- Mg$_4$TeSeCl$_4$ in C2/m: DFT-LDA (remark: doubtful) m$_h$* (harmonic average over directions) 0.372 m_0
- In$_2$Al$_3$Sb$_5$ in I$\bar{4}$m2: MGGAC m$_h$* (harmonic average over directions) 0.233 m_0
- CsRbK$_2$Ca$_4$Sb$_4$ in I4mm: HSEsol m$_h$* (harmonic average over directions) 2.106 m_0
- Cd$_2$Hg$_2$Mg$_3$Zn$_3$Se$_{10}$ in Pm: r2SCAN meta-GGA m$_h$* (harmonic average over directions) 0.291 m_0, median photon energy of the optical transitions 5.606 eV
- As$_3$Se$_2$SCl$_3$ in R3: DFT-LDA m$_h$* (harmonic average over directions) 0.770 m_0, Voigt–Reuss–Hill shear modulus 20.31 GPa, Hill-averaged Young's modulus 50.98 GPa, maximum phonon frequency at Γ (simulation cell) 313.1 1/cm, excess enthalpy over a mechanical mixture of P3m1 AsSeCl and P3m1 AsSCl 0.356 meV/atom, Poisson's ratio (Hill) 0.255
- KZrSe2F in P21/m: r2SCAN meta-GGA (remark: doubtful) m$_h$* (harmonic average over directions) 0.436 m_0
- Au$_4$C$_6$Se$_3$S$_3$ in P1: DFT (PBEsol) (remark: doubtful: the gap is so narrow that the bands may be inverted) m$_h$* (harmonic average over directions) 0.268 m_0
- Zn$_2$ZrF$_8$ in C2/m: WC (remark: doubtful) m$_h$* (harmonic average over directions) 2.683 m_0
- SnGe3Se4S4 in P1: TM m$_h$* (harmonic average over directions) 0.565 m_0
- MgZnTe$_2$ in Fdd2: r2SCAN meta-GGA m$_h$* (harmonic average over directions) 0.337 m_0
- Cd2Mg2SSe3 in Cm: DFT (PBEsol) m$_h$* (harmonic average over directions) 0.385 m_0
- HfSnPtS$_6$ in P312: r2SCAN+rVV10+SOC (remark: doubtful) m$_h$* (harmonic average over directions) 1.215 m_0
- Cu2ZnSiO4 in C2/m: SCAN+rVV10 (remark: doubtful) m$_h$* (harmonic average over directions) 2.119 m_0
- BaAs$_2$P in C2/m: r2SCAN meta-GGA m$_h$* (harmonic average over directions) 0.530 m_0
- Zn3TeS2 in Cmc21: DFT (PBEsol) m$_h$* (harmonic average over directions) 0.424 m_0, excess enthalpy over a mechanical mixture of P63mc ZnTe and P63mc ZnS 28.05 meV/atom
- CaYLuO$_4$ in Cmc2$_1$: r2SCAN meta-GGA (remark: doubtful) m$_h$* (harmonic average over directions) 1.431 m_0